Simulation summary

[r2SCAN+rVV10//rev-vdW-DF2] Ta(CH₃CH(CH₂)CH₃)(CH₃)₃Cl on the Al termination of Al₃Ta(110) (remark: the same calculation in rev-vdW-DF2 missed its lab check; some starts fell apart, so it may be short-lived): formation energy (against Ta(s), CH4(g), HCl(g) and H2(g)) = 3.53 eV